## LaRuZn4 (space group F-43m)
PET-OMAD-S (machine-learned potential) results
bulk modulus B: 108 GPa

## LaCu5 (space group F-43m)
SevenNet-0 (machine-learned potential) results
bulk modulus B: 96 GPa

## YScTl2S4 (space group P2/m)
r2SCAN results
bulk modulus B: 53 GPa

## HfTiV2Pd12 (space group I4/mmm)
MACE-MPA-0 (machine-learned potential) results
bulk modulus B: 179 GPa